Simulation summary

| Formula | System | Functional | Remark | Shift of the vacuum level from the unmodified surface (against the potential deep in the slab) [eV] |
|---|---|---|---|---|
| hydroxylated tetragonal SrTiO$_{3}$(001) (SrO termination, reconstructed) with Sr-Sr bridging OH and lattice OH, after adsorbing 5.0 HCl per nm² | 1.21 nm² cell | HSE06//r²SCAN+rVV10 | a rebuilt layer, which a real surface needn't reach | 1.51 |